{"compound": "monoclinic HfTi₂N₃", "space_group": "P2/m, monoclinic", "system": "S on the N site (site 4 of 4), 1/12 substitution", "method": "r2SCAN+rVV10", "energy of substitution [eV]": 2.89}